{"compound": "Sc2Zn2CP2", "space_group": "P-6m2", "method": "PET-OMAD-S (machine-learned potential)", "lowest optical phonon frequency at Γ (imaginary shown as negative) [cm^-1]": 96.09}
{"compound": "trigonal Al2AsSb", "space_group": "P3m1, no. 156", "system": "+1% equibiaxial strain in (0001)", "method": "PET-OMAD-S (machine-learned potential)", "lowest optical phonon frequency at Γ (imaginary shown as negative) [cm^-1]": 58.99}